Computed values

BaAu2PbO4 [C2/m], (010) surface, 9.5 Å film; PW91 (remark: doubtful); work function Φ: 4.42 eV
TaW2N3 [P-62c], (10-10) facet, 8.7 Å film; PBEsol; work function Φ: 4.45 eV
TiPtNiAl3 [Amm2], (010) facet, 7.8 Å film; r2SCAN; work function Φ: 4.47 eV
nickel trialuminide [C2/m], (010) facet, 5.6 Å film; PBEsol; work function Φ: 4.41 eV
2H-LiNbS2 [P63/mmc], (10-10) surface, 14.4 Å film; revPBE; work function Φ: 4.48 eV
Si3CSn2 [Imm2], (010) surface, 11.8 Å film; vdW-DF-cx; work function Φ: 4.36 eV
C14 SrMg2 [P63/mmc], (10-10) surface, 16.7 Å film; WC; work function Φ: 2.80 eV
Pb3Sn, (0001) film, about 11 Å thick; r2SCAN; work function Φ: 3.96 eV
HfWO4 [I-4m2], (100) surface, 8.1 Å film; vdW-DF-cx; work function Φ: 3.41 eV
ZrTiN2 [P4/mmm], (110) surface, 4.4 Å film; r2SCAN; work function Φ: 2.43 eV
hexagonal dipalladium silicide, (10-10) facet, 16.8 Å film; PBEsol; work function Φ: 4.81 eV [observed: Pd2Si (P-62m): work function = 5.1 eV (approximate mid-value of reported values)]
manganese monoantimonide, film with its surfaces parallel to the (11-20) planes, about 8 Å thick, with Ti for the outermost Mn; PBE; work function Φ: 4.09 eV